Simulation summary

GdHfN2 in R-3m, gadolinium-155 Mössbauer spectra
functional: DFT-r2SCAN
isomer shift against a source in SmPd3 (Gd): 0.50 mm/s
quadrupole coupling (Gd): -4.46 mm/s
field gradient Vzz (Gd): -10.1 ×10²¹ V/m²
field gradient's asymmetry (Gd): 0.03

Ce2SnS5 in Pbam
functional: DFT-HSE06
theoretical band gap: 0.59 eV

Ba2Rh3PtSn4 in P-4m2
functional: DFT-r2SCAN
states at the Fermi level: 0.70 per eV per atom

HfNbN in P4/nmm
functional: DFT-r2SCAN
wavelength (dip in reflectance): 450 nm
reflectance (dip in reflectance): 32 %

NbON in C2/m
functional: DFT-r2SCAN
energy above hull: 58 meV/atom
cohesive energy: 6.62 eV/atom
density: 5.03 g/cm³

Be2Am2GeO7 in P-421m
functional: DFT-r2SCAN
other spins edge below the valence band top: 2.10 eV
other spins edge above the conduction band bottom: 2.29 eV

KCaMoF6 in P-31c
functional: r²SCAN+U
distance to the next valence band of its spin: 0.00 eV

RbRuHCl6 in P-1
functional: r²SCAN+rVV10 shifted to the HSE06 gap
onset of direct absorption at 10 per μm: 1.96 eV
efficiency of an ideal solar cell 0.5 μm thick by direct absorption: 25.8 %

PbCH5SBr3 in Pm
functional: r²SCAN shifted to the HSE06 gap+SOC
theoretical onset above band gap: 0.19 eV
onset of direct absorption at 10 per μm: 2.60 eV
direct absorption at 589 nm: 4.5 per μm
efficiency of an ideal solar cell 0.5 μm thick by direct absorption: 27.6 %

Cs2NaMoBr6 in Fm-3m
functional: r²SCAN+U+rVV10 shifted to the HSE06 gap
refractive index at long wavelengths: 1.89
electronic permittivity: 3.56
refractive index at 589 nm: 1.95
Abbe number: 20
onset of direct absorption at 1 per μm: 3.73 eV
theoretical onset above band gap: 0.63 eV

CaFe3N3 in P21/m
functional: DFT-r2SCAN
energy above hull: 0.0 meV/atom
cohesive energy: 4.82 eV/atom
density: 5.08 g/cm³

Ca3Ag2In4 in C2/m
functional: DFT-r2SCAN
interband ε2 (0.5 eV): 43
interband ε2 (0.75 eV): 26
interband ε2 (1 eV): 18
interband ε2 (1.25 eV): 27
interband ε2 (1.5 eV): 31
interband ε2 (2 eV): 22

Fe2Ni8Al in C2/m
functional: DFT-r2SCAN
elastic constant (C11): 331 GPa
elastic constant (C12): 165 GPa
elastic constant (C13): 103 GPa
elastic constant (C22): 258 GPa
elastic constant (C23): 166 GPa
elastic constant (C33): 341 GPa

Sr2Cu3InSn4 in P-4m2
functional: DFT-r2SCAN
states at the Fermi level per eV per atom of its element (Sr 4d): 0.26
states at the Fermi level per eV per atom of its element (Cu 3d): 0.11
states at the Fermi level per eV per atom of its element (In 5s): 0.033
states at the Fermi level per eV per atom of its element (In 5p): 0.10
states at the Fermi level per eV per atom of its element (Sn 5s): 0.042
states at the Fermi level per eV per atom of its element (Sn 5p): 0.40

Mg4Pd5Bi4 in R3m
functional: DFT-r2SCAN
mean interband ε2 from 800 to 2500 nm: 19

Hf4Rh7Ge6 in Im-3m
functional: DFT-r2SCAN
colour CIELAB (L*): 78
colour CIELAB (a*): 2
colour CIELAB (b*): 0.00
colour CIELAB (C*): 2